Calculated properties

monoclinic MnV11N6H2 in Pm; r²SCAN; shear modulus: 152 GPa; Young's modulus: 381 GPa
monoclinic CoGe2Se6 in C2/m; r2SCAN+rVV10; density: 5.23 g/cm³; cohesive energy: 3.49 eV/atom
triclinic In3O5 in P-1; r²SCAN; formation energy: -1.7 eV/atom
Cd2BeO3 in C2/c; r²SCAN; density: 6.17 g/cm³; energy above competing phases: 127 meV/atom; cohesive energy: 4.11 eV/atom
MgAl2Se4 in P-3m1; r2SCAN+rVV10; density: 3.90 g/cm³; energy above competing phases: 21 meV/atom; cohesive energy: 4.00 eV/atom
AlNbMoO7 in P-1; r2SCAN+rVV10; density: 4.94 g/cm³; energy above competing phases: 14 meV/atom; cohesive energy: 6.35 eV/atom
ZrZnBi2 in P2/m; r2SCAN+rVV10; volume: 24 Å³/atom
orthorhombic Cu2Se3 in Pnnm; r2SCAN+rVV10; formation energy: -0.1 eV/atom